| formula | space group | case | theory | remark | result | expt. |
|---|---|---|---|---|---|---|
| Mg2Si | Fm-3m | (110) surface, 6.7 Å film | PET-OMat-S (machine-learned potential) | - | surface energy σ 0.82 J m⁻² | - |
| orthorhombic ordered RuP0.5Sb0.5(100) slab | Pmn21, No. 31 | d_slab = 7.9 Å | GGA-PBE | - | workfunction 4.66 eV | - |
| rhombohedral yttrium scandium oxide (YSc3O6) | R3, No. 146 | - | LAK | doubtful: it includes the strain energy of another functional's geometry | formation enthalpy -3.80 eV per atom | - |
| Cs2HI | P4/mbm | - | PET-MAD-S 1.6+D3(BJ) (machine-learned potential) | - | G_VRH 6.66 GPa; Hill-averaged Young's modulus 16.62 GPa; C11 19.08 GPa; C12 6.61 GPa; C13 5.21 GPa; C33 27.58 GPa | - |
| rhombohedral ordered Sn0.4Si0.6C | R3m, No. 160 | neutral C on the Si site (CSi) (site 2 of 3), 30-atom supercell, elemental reference states | PET-OMat-S (machine-learned potential) | - | defect formation energy 4.58 eV | - |
| HfNbSnS6 | P3m1 | - | DFT-LDA | - | density of electronic states g(E) within roughly 0.4 eV on either side of the Fermi level 0.248 states/eV per atom | - |
| tetragonal Ti-Cu compound Ti2Cu(001) slab | I4/mmm, No. 139 | d_slab = 10.6 Å | GGA-PBEsol | - | surface energy σ 2.80 J m⁻² | - |
| tetragonal magnesium cadmium zinc telluride (MgCd2ZnTe4) | I-4, No. 82 | - | DFT-LDA | - | unit-cell edge length a 6.301 Å; c 12.63 Å; D_calc 5.464 g/cm^3; mean nearest-neighbour distance 2.671 Å; average bond length from Cd to its 4 closest atoms 2.783 Å | - |
| wurtzite CdTe(10-10) slab | - | d_slab = 4.0 Å | GGA-PBEsol | - | ionisation energy 5.34 eV | CdTe (F-43m): ionisation energy = 5.8 eV |
| rhombohedral ordered Sr0.5Ca0.5O | R-3m, No. 166 | P substitutional on O (PO), 1-in-14 replacement | r²SCAN | - | total spin magnetic moment of the cell 0.999 μ_B; maximum local spin moment 0.338 μ_B | - |
| trigonal ordered CdS0.5Se0.5(11-20) slab | P3m1, No. 156 | d_slab = 6.3 Å | GGA-PBEsol | - | ionisation energy 5.95 eV | - |
| B1 InN(001) slab | - | d_slab = 11.8 Å | RPBE | - | workfunction 4.06 eV | - |
| rhombohedral Co3Ge2Se2 | R-3m, No. 166 | - | WC | - | density of electronic states g(E) within roughly 0.4 eV on either side of the Fermi level 0.803 states/eV per atom | - |
| tetragonal cadmium beryllium selenide (CdBe4Se5) | I-4m2, No. 119 | (100) face, d_slab = 7.4 Å | HSE | - | calculated lowest direct bandgap 2.831 eV | - |
| orthorhombic titanium niobium germanide (TiNbGe4) | Amm2, No. 38 | (010) face, d_slab = 5.6 Å | r²SCAN | doubtful: it includes the strain energy of another functional's geometry | surface energy σ 1.60 J m⁻² | - |
| cubic Si4GeC3 | P-43m, No. 215 | - | r²SCAN | doubtful | density of electronic states g(E) within roughly 0.4 eV on either side of the Fermi level 0.092 states/eV per atom | - |